2-atom Mo cluster on F-covered Si(100)-(2×1), each dimer atom bearing one F, lowest-energy motif found, surface reactions not excluded by rev-vdW-DF2 (remark: the same calculation in r2SCAN+rVV10 missed its lab check; an atom lies within the surface; it reacts with the surface, and a lower structure may well be missing) -> energy per atom relative to the bulk metal 2.35 eV, average binding energy per atom of the supported cluster, free-atom reference (positive = bound) 4.41 eV